DFT results

Compound & Space group & System & Functional & Remark & Result \\
\hline
AlGa2Mg3 & Ibam, #72 & (010) surface plane, 14.2-Å-thick slab & r2SCAN & - & surface energy 0.72 J m⁻² \\
Cd2Zn3Te5 & R3m & neutral Zn-on-Te antisite (site 4 of 5), 40-atom cell, from the pure elements & LDA & doubtful: it includes the strain energy of another functional's geometry & E_f 3.31 eV \\
Hf3TiIn & Cmcm & Ta substituting for Hf (site 2 of 3), 8.33% Ta & HSE06 & - & electronic density of states near the Fermi level (within about 0.4 eV) 0.651 states/eV per atom \\
Au3Ni3Te8 & R-3m, #166 & iron atom occupying a gold lattice site (Fe_Au) (4-fold site), sublattice concentration 1/6 & BLYP & - & electronic density of states near the Fermi level (within about 0.4 eV) 0.679 states/eV per atom; electron spin polarization in an energy window around E_F -3.39 %; total spin magnetic moment of the cell 1.886 μ_B; largest single-site spin moment (m_max) 2.639 μ_B \\
iron indium selenide & I-42m, #121 & (101) surface plane, 5.1-Å-thick slab & LDA & doubtful: it includes the strain energy of another functional's geometry & surface energy 0.41 J m⁻² \\
Cr2SrK2O8 & R-3m, #166 & - & SOGGA & - & cell volume per atom 14.7 Å^3/atom \\
Pd3Co & P4/mmm, #123 & (110) surface plane, 3.8-Å-thick slab & HSE12s & - & WF 4.68 eV \\
α-tin & - & rhodium on a lattice site (Rh_Sn), sublattice concentration 1/32 & r2SCAN & - & substitution energy E_sub 0.97 eV \\
Al4Ba2Si3Ge & C222, #21 & tin atom occupying a silicon lattice site (Sn_Si) (5-fold site), sublattice concentration 1/9 & r2SCAN & - & unit-cell edge length a 6.683 angstrom; b 6.739 angstrom; unit-cell parameter c 10.09 angstrom; mean dopant-site bond length (CN = 5) 2.832 angstrom; change in cell volume per atom 2.079 % \\
Ni3Cs2S4 & P63/mmc, #194 & selenium atom occupying a sulfur lattice site (Se_S) (site 1 of 2), sublattice concentration 1/16 & r2SCAN+rVV10 & - & substitution energy E_sub 0.43 eV \\
Al3PtY3Si2 & P-62m, #189 & neutral yttrium self-interstitial (Y_i), 27-atom supercell & HISS & - & electronic density of states near the Fermi level (within about 0.4 eV) 0.310 states/eV per atom \\
Cu2ZnSnO4 & C2/m & Ga substituting for Zn, 1 in 4 & r2SCAN & - & unit-cell edge length a 11.73 angstrom; b 3.170 angstrom; unit-cell parameter c 5.429 angstrom; mean dopant-site bond length (CN = 6) 2.019 angstrom; change in cell volume per atom 0.307 % \\
AgPtPd2O6 & Cmmm, #65 & - & OFR2 & doubtful: it includes the strain energy of another functional's geometry & alloy formation enthalpy from the Cmmm parent compounds Pt3AgO6 and Pd3AgO6 4.351 meV/atom \\
PdRb2N2O4Cl2 & Cmce, #64 & - & HSE06 & - & calculated band gap E_g 3.56 eV \\
Ta2MnFe & P4/mmm & - & PBEsol & - & lowest zone-center optical phonon frequency (negative if imaginary) 99.74 cm⁻¹ \\
BaLaNO & Pca21 & - & PBEsol & - & cell volume per atom 22.9 Å^3/atom \\